RPBE on rescaled r2SCAN geometries gives interstitial H paired with Zr substituting for Cu in Cu (space group Fm3̄m) (supercell with 108 lattice sites) (remark: not checked against measurements; only an order of magnitude, with no vibrational entropy) a log10 of the equilibrium pairing constant (the pairs' concentration over the product of the lone atoms', all per host atom, in dilute solution at 100 °C) of 2.2 and a log10 of the equilibrium pairing constant (the pairs' concentration over the product of the lone atoms', all per host atom, in dilute solution at 400 °C) of 1.8.